Computed values

Task: estimate the r²SCAN+rVV10 result for N adsorbed on clean Ru(10-10), coverage 13.1 nm⁻² (surface unit cell of 0.92 nm²) (remark: a rebuilt layer, which a real surface needn't reach; from a provisional projection; r2SCAN+rVV10's magnetism here may be an artefact).
Answer: mean N-Ru ICOHP (added N bonded to 3 Ru) -5.24 eV and mean N-Ru bond order ICOBI (added N bonded to 3 Ru) 0.79